DFT results

crystal  symmetry  method  calculated electronic band gap [eV]
InLiTeSe  Cc, #9  hybrid DFT (HSE06)  2.3